Calculated properties

formula & method & ground-state spin multiplicity \\
\hline
gaseous W(CH3N(CH3)NH)Br4 & ωB97M-V//ωB97X-D3(BJ) & 2 \\